* wurtzite AlN (#186), complex of a germanium-for-aluminum substitution and a boron-for-aluminum substitution, q = -1, point group Cs: HSE06 at r2SCAN's lattice shortest B–N bond length at the defect 1.381 Å